* Ba2ScO4(100) surface (I4/mmm, no. 139), 4.1 Å thick: HSE03 electronic density of states near the Fermi level (within about 0.2 eV) 0.716 states/eV per atom
* inverse trirutile WV2O6, Sn_{W} center, sublattice concentration 1/4: PBEsol energy of substitution 1.48 eV
* SrLaTi2O6 (I-42m, no. 121), V_{La}^{×} center, supercell of 40 atoms: r2SCAN (remark: doubtful: the average over energy may be far from the value at the Fermi level itself, and can even change the other way) electronic density of states near the Fermi level (within about 0.4 eV) 0.180 states/eV per atom
* gold difluoride (Cmce, no. 64), free-standing 2D crystal, 1L: SOGGA electronic density of states near the Fermi level (within about 0.2 eV) 0.650 states/eV per atom
* CaMn4Ge6(001) surface (I-42m, no. 121), 13.1 Å thick: vdW-DF-C09 electron work function 4.93 eV
* Au4Ag3Al (P4/mmm, no. 123), V_{Au}^{×} center (13-fold site), supercell of 32 atoms: TM electronic density of states near the Fermi level (within about 0.4 eV) 0.295 states/eV per atom
* CrPtNi3(100) surface (C2/m, no. 12), 19.0 Å thick: WC electronic density of states near the Fermi level (within about 0.2 eV) 1.574 states/eV per atom
* WSnS2Se2 (Cm, no. 8): r2SCAN+rVV10 cell volume per atom 22.5 Å3/atom